Computed values

rigid-ion Morse (force field) gives the polar orthorhombic ZrO2(100) surface (7.9 Å slab) a surface energy of 2.10 J m⁻². As measured, ZrO2 (monoclinic, P21/c) has a mean surface energy of 1.9 J/m² (surface enthalpy, derived from experimental data).
SCAN predicts that the trigonal Mg2AsI(11-20) surface [P3m1] (4.1 Å slab) (remark: doubtful: it includes the strain energy of another functional's geometry) has a surface energy of 0.41 J m⁻².
r²SCAN predicts that the body-centered cubic Mo(110) surface (4.5 Å slab) (remark: doubtful: it includes the strain energy of another functional's geometry) has a surface energy of 2.91 J m⁻². Experimentally, Mo (bcc, Im-3m) has a mean surface energy of 2.2 J/m².
LDA predicts that the (110) surface of MgCd [Pmma] (6.9 Å film) (remark: doubtful: it includes the strain energy of another functional's geometry) has a surface energy of 0.88 J m⁻².
PET-OMat-S (machine-learned potential) predicts that the rhombohedral Ru2NiCu(11-20) surface [R-3m] (3.9 Å slab) has a surface energy of 2.36 J m⁻².
GGA-PBEsol gives the (001) surface of Cu [Fm-3m] (8.9 Å film) a surface energy of 1.77 J m⁻². In the lab, Cu (Fm-3m) shows a mean surface energy of 1.725 J/m² (crystal-vapor).
MACE-MPA-0 (machine-learned potential) predicts that the rhombohedral In2Al3AsSb4(11-20) surface [R3m] (8.9 Å slab) has a surface energy of 0.40 J m⁻².
PET-MAD-S 1.6 (machine-learned potential) predicts that the FeB-type LaSi(010) surface [Pnma] (7.9 Å slab) has a surface energy of 0.99 J m⁻².
PET-OMat-S+D3(BJ) (machine-learned potential) predicts that the rosiaite-type SrSb2O6(11-20) surface (8.1 Å slab) has a surface energy of 1.43 J m⁻².
GGA-PBE predicts that the monoclinic RbAgHfTe3(010) surface [P21/m] (4.2 Å slab) (remark: doubtful: it includes the strain energy of another functional's geometry) has a surface energy of 0.16 J m⁻².
GGA-PBE gives the monoclinic AsSbSTe2(010) surface [C2/m] (8.1 Å slab) a surface energy of 0.11 J m⁻².
GGA-PBE predicts that the monoclinic CoCu4(100) surface [C2/m] (14.6 Å slab) (remark: doubtful: it includes the strain energy of another functional's geometry) has a surface energy of 1.64 J m⁻².